| compound | system | method | average Mo–O bond length between deposited atoms and the substrate [angstrom] | average Si–O bond length between deposited atoms and the substrate [angstrom] |
|---|---|---|---|---|
| atomic oxygen adsorbed on the Mo–Si termination of A15-structured Mo₃Si(100) at one atom per cell | 95 Å² surface cell | r2SCAN | 2.12 | 1.73 |